Formula & Space group & System & Theory & Result \\
\hline
molybdenum(IV) telluride & - & 2D sheet & GGA-PBEsol & D(E) averaged from about 0.2 eV below to about 0.2 eV above E$_{F}$ 0.246 states/eV per atom \\
ordered GaTe$_{0.5}$Se$_{0.25}$S$_{0.25}$ & P3m1 & -2.4% equibiaxial strain in (0001) & GW (G0W0 from PBE) & theoretical direct gap E$_{g}$,dir 0.990 eV \\
Al$_{5}$Cu$_{3}$Zn$_{2}$ & Cm, No. 8 & uniaxial strain ε = +2.4% along [001] & GGA-PBEsol & D(E) averaged from about 0.2 eV below to about 0.2 eV above E$_{F}$ 0.291 states/eV per atom; strain-induced change in total energy 1.313 meV per atom; uniaxial normal stress (compression negative) 1.280 GPa \\
BiNa$_{2}$NbO$_{6}$ & R-3, No. 148 & P = 2 GPa & PET-OMat-S (machine-learned potential) & average volume per atom 13 Å³/atom \\